Simulation summary

According to DFT-PBEsol, the band of the Si-O stretch of OH bonded to Si (mixed with the bend of OH bonded to Si; motion of the slab's own bonds; the lower in wavenumber of 2 such; 2 modes per cell) at the reacting site after the step O-H* + HfCp2Me2 → O-Hf(C5H5)2Me* + CH4 on α-cristobalite SiO2(101) with 4.9 single silanols per nm² (1.6 nm² cell) (remark: not checked against measurements; the product may have lower forms; rough, from few k-points) has a per-cell infrared absorption intensity summed over x and y in the surface plane of 250 km/mol.
At the r2SCAN+rVV10 level, the reaction Al-O + H2S → Al-SH + H-O of one molecule with one Al-O bond in amorphous-phase LaAlO3 (reaction at Al in 4-fold O coordination, cleaving a representative 1.76 Å bond to O that is linked to 2 Al and 1 La at 120° and 134° to the cleaved bond) (remark: this method missed its lab check on reaction energies; a learned potential made the glass; other bonds change too; the search is unsure in glasses with a metal; the molecule falls apart with no barrier; the attacked bond doesn't fully break) shows a reaction free energy ΔG (T = 25 °C, p = 1 bar for each gas) of 2.75 eV, a reaction free energy ΔG (T = 400 °C, p = 1 bar for each gas) of 3.43 eV and a reaction free energy ΔG (T = 900 °C, p = 1 bar for each gas) of 4.30 eV.
At the r2SCAN + harmonic transition-state theory level, a regular O atom near the interface of SiO2 on 4H-SiC(1-100) (2.0 Å into the amorphous SiO2 from interface 1, total charge +1, reaction: among the atoms of H in a bond of the channel, a step that breaks C-H and forms O-H) (remark: one path at one site in one model; a more direct path may be much lower; the products have a lower arrangement; only H's modes are counted; no tunnelling; not checked against measurements) shows a KIE (kH/kD) of the reverse reaction at 125 °C of 2.8 and a KIE (kH/kD) of the reverse reaction at 400 °C of 1.9.
According to r2SCAN with semicore states, an O atom (bonded to 4 Zn at 1.92 to 2.11 Å) in amorphous In-Zn-O with In:Zn = 1:5 (melt-quench model no. 5, without defects) (remark: such values missed their lab check; a learned potential made the glass) has a C_Q (e²qQ/h) of ¹⁷O of -2.34 MHz.
According to r2SCAN ΔSCF on r2SCAN+rVV10 geometries, a surface O atom (bonded to H and 3 Zn; level with the adsorbate-free surface's top heavy atom) beside reacted H2S (split into SH (on Zn) and H (on O)) on bare wurtzite ZnO(10-10) (coverage 0.75 per nm²) (remark: its lab check passed, but had no case like this; other products may be lower) has an O 1s core ionization energy (relative to the vacuum level of the surface with no adsorbate, calibrated using one experimental peak) of 537.61 eV, a ΔBE(O 1s) vs. the substrate peak of 2.14 eV, an O 1s initial-state shift vs. the substrate line of 1.08 eV and a relaxation contribution to the O 1s chemical shift with respect to the substrate peak of 1.06 eV.
According to B3LYP-D4/C-PCM, the aqueous oxidation of the SiH2-Si back bond at an edge site of an H-capped Si10 cluster modelling silicon (100), by H2O2 with HCl (microsolvated by 3 additional waters, 1 M etchant with its components preassociated, oxidation in a single step) (remark: this method missed its lab check) has an increase in Gibbs energy at 25 °C across the pair of points setting the barrier in ωB97M-V of 129.8 kJ mol⁻¹.
According to DFT-r2SCAN, Gd_C in cubic diamond (carbon) (charge state q = 0, spin S = 1/2) (remark: its structure depends on the supercell's size) has a Gd–C interatomic distance (2 closest C neighbours) of 1.97 Å, a d(Gd–C) for the 3rd nearest C atom of 2.04 Å and a 4th shortest Gd–C interatomic distance of 2.06 Å.
At the RPBE//r2SCAN+rVV10 level, the etch step HCl(g) → Cl (on 1 In) + H (on 1 As) (HCl splitting its H-Cl bond, starting over In and As) on bare (110)-oriented InAs substrate (in-plane cell area of 1.57 nm²) (remark: not checked against measurements) shows an activation energy from the adsorbed state of 0.03 eV, an energy of the transition state with respect to the infinitely separated reactants of -0.07 eV and a backward barrier of 0.45 eV.
At the rev-vdW-DF2 level, a SnS2-supported PtSSe layer (Se-Pt-S bottom to top) in AbC BcA registry (stacking notation starts at the bottom, capitals mark anions, common in-plane lattice imposed on the layers) (remark: not checked against measurements) shows an electrostatic potential jump from the vacuum below to the vacuum above of -650.3 mV, a wavenumber of the rigid-layer shear mode of 18.8 cm^-1 and a wavenumber of the rigid-layer breathing mode of 31.3 cm^-1.
At the r2SCAN+rVV10 level, a neutral Ga atom on Si's site in clean Si(001)-2×1 at an in-plane strain of +3.0% (surface supercell of 2.51 nm²) (remark: this method missed its lab check; a bare dimer is flat rather than buckled in some state; a structure isn't fully relaxed; includes a rearrangement of the surface; on this stretched face a flat dimer may be lower; the reference has a trapped carrier, so it depends on that one's depth) shows a segregation energy from the ninth to the third atomic layer (under a dimer row), negative if favourable of -0.62 eV and an energy change on moving the atom from the ninth to the fourth layer, beneath a dimer row of -1.05 eV.
At the ωB97M-V//ωB97X-D3(BJ) level, gaseous As(NEtMe)(OH) (name: (ethylmethylamido)(hydroxo)arsenic) (remark: not checked against measurements) shows an adiabatic ionization energy of 6.19 eV.
At the ωB97M-V/SMD//B3LYP-D4 level, the aqueous cleavage of the Si-H bond of Si-H on the dimer of a nine-atom cage cut from Si(100) and capped with H (a cluster model of silicon) by OH⁻ with N(CH3)4⁺ (3 further explicit waters, etchant at 1 mol/L, its parts already together, associative path) (remark: this method missed its lab check) shows a Gibbs energy of activation at 25 °C taken as the largest increase from the reactants or any preceding minimum of 65.8 kJ mol⁻¹ and a log10(k_Eyring/s⁻¹) per bond at 25 °C with 1 mol/L pre-associated etchant of 1.3.
According to DFT-PBEsol, an ordered alloy with Li on 1 of 16 W sites in tungsten (W) [Im-3m] (neutral W15Li supercell, space group Pm-3m, uniaxial tension along [100], transverse stresses relaxed) has a true stress at 15% elongation of 26.3 GPa, a true stress at 16.2% elongation of 25.8 GPa and a true stress at 17.5% elongation of 24.6 GPa.
At the DFT-r2SCAN level, an O atom (bonded to 1 Ga and 2 Zn; 2.83 Å from the defect) at interstitial H (charge +1; as a hydroxyl; nearest metals Zn at 2.3 Å, Zn at 2.4 Å, Ga at 2.5 Å, Zn at 2.5 Å and Zn at 2.5 Å) in amorphous Ga-Zn oxide (Ga:Zn = 1:2) (remark: not checked against measurements; a learned potential made the glass; without the cell's charged background, about 0.2 eV higher per unit of positive charge; with the core hole its sign may differ) shows an initial-state O 1s binding energy relative to the average for oxygen in the defect-free film of -0.17 eV and an initial-state O 1s core-level shift (CLS) from the same atom's binding energy in the pristine structure of 0.24 eV.
According to DD-r2SCAN, the N_O–N_O pair in monoclinic zirconium dioxide [P21/c] (lowest formation energy configuration for each q) (remark: the spin is unsure; the supercell may bias an open shell's anisotropy; not checked against measurements) has an algebraically smallest eigenvalue of Pij, the elastic dipole tensor, in the +2 charge state with EF at the valence-band edge (positive if the crystal expands) of 1.9 eV, a middle principal elastic dipole moment at charge +2, Fermi level at VBM (sign convention: positive expands the crystal) of 5.1 eV and a P1 in the +2 charge state for EF = Ev (elastic dipole principal values ordered P1 ≥ P2 ≥ P3, positive for dilatation of the crystal) of 11.3 eV.
At the optB88-vdW on rev-vdW-DF2 geometries level, an ordered monolayer of the alcohol C18H38O (R-OH → RO* + ½ H2, R = octadecyl) on adsorbate-free Co(0001) surface (2-molecule cell, 5.44 molecules/nm²) (remark: not checked against measurements) shows a monolayer formation energy per molecule from the uncoated substrate and the vapor (negative values favorable) of -2.77 eV.
According to HSE06 on r2SCAN+rVV10 geometries, Al/W co-doped tetragonal HfO2 (P42/nmc) with 6.25% Al and 3.12% W on the cation sites (cell and ions relaxed to zero stress, single Hf29Al2WO64 SQS cell) (remark: not checked against measurements; the tetragonal cell is distorted, and is tetragonal only on average) has a calculated band gap (counting any defect levels) of 4.25 eV.
According to DFT-r2SCAN, a Ga atom (with a share of the trapped electrons; neighbours O at 1.83, 2.02 and 2.05 Å; nearest metal Zn at 2.37 Å; 1.56 Å from the defect) at an O vacancy holding one H (charge -1; as H on metal; the missing O was bonded to 2 Ga and 1 Zn; nearest metals Ga at 1.6 Å, Zn at 1.7 Å, Ga at 1.9 Å, Ga at 2.9 Å and Zn at 3.4 Å) in amorphous In-Ga-Zn oxide (In:Ga:Zn = 1:3:2) (remark: not checked against measurements; a learned potential made the glass; it may ionize in a larger cell; metals trap two of the electrons, and in HSE06 such forms are almost never as stable as charge +1; without the cell's charged background, about 0.2 eV higher per unit of positive charge; with the core hole its sign may differ) has an initial-state Ga 1s binding energy relative to the average for gallium in the defect-free film of -0.41 eV and an initial-state Ga 1s core-level shift (CLS) from the same atom's binding energy in the pristine structure of -0.45 eV.
According to DFT-r2SCAN, an In atom (bonded to 6 O; 2.92 Å from the defect) at interstitial H (charge -1; as H on metal; nearest metals Zn at 1.6 Å, Zn at 1.6 Å, In at 2.9 Å, In at 2.9 Å and In at 3.2 Å) in amorphous In-Zn oxide (In:Zn = 1:1) (remark: such values missed their lab check, which had only other elements; a learned potential made the glass; usually not the lowest form at this charge; includes a lasting rearrangement of the glass) has a ¹¹⁵In quadrupolar coupling constant C_Q of 143 MHz and an asymmetry ηQ of the quadrupole coupling tensor of 0.64.
According to r2SCAN+rVV10, initially bare α-Al2O3(1-102), after adsorbing 6.6 HBr per nm² (1.22 nm² cell) (remark: a rebuilt layer, which a real surface needn't reach; from a provisional projection) has a baseline mean ICOHP per surviving O–Al back bond, prior to modification, surface O that goes on to bond 1 added H of -5.41 eV and a ⟨ICOHP⟩ of intact O–Al backbonds, after modification, surface O with 1 added H of -4.16 eV.
According to r2SCAN+rVV10, a single Rh adatom on TiN(111), with a full layer of O in the places of the next N, and H on one O in three (remark: this method missed its lab check on metal adatoms; a lower site may have been missed; an idealized termination; one such structure, met by chance) has a ΔE_ads relative to the free atom, after incorporation into or rearrangement of the surface of -4.497 eV.
At the HSE06 ΔSCF on r2SCAN+rVV10 geometries level, an O atom (bonded to H and O) of intact adsorbed H2O2 on p(2×2) asymmetric-dimer phase of clean Si0.5Ge0.5(100) (coverage 0.82 × 10¹⁴ cm⁻²) (remark: one random arrangement of the alloy; at best metastable, as a reacted form is lower; less sure, as electrons probably drifted into a level that the hole pulls down) shows an O 1s core ionization energy (relative to the vacuum level of the surface with no adsorbate, calibrated using one experimental peak) of 537.73 eV.
According to DFT-PBEsol, randomly placed Zn atoms on Al sites in cubic aluminum (Al) [Fm-3m] (5.8 for every 100 atomic sites of the perfect crystal) has a g(EF), electronic density of states per atom at the Fermi level of 0.40 states/(eV atom).
At the ωB97M-V//r2SCAN+rVV10 level, the reaction Al* + 3 F* + 2 CH3SH(g) → Al vacancy + AlF(SCH3)2(g) + 2 HF(g) at a top Al atom (originally bonded to 6 F) on α-AlF3(01-12) at its sixfold site (1.92 nm² cell) (remark: r2SCAN+rVV10 missed its lab check on which materials etch) shows an energy of the overall reaction per atom removed of 7.04 eV.